{"formula": "Y2Se3", "sg": "No. 70", "xc": "r2SCAN+rVV10", "one-dimensional rms displacement of Y atoms at 298 K [angstrom]": 0.093, "one-dimensional rms displacement of Se atoms at 298 K [angstrom]": 0.095}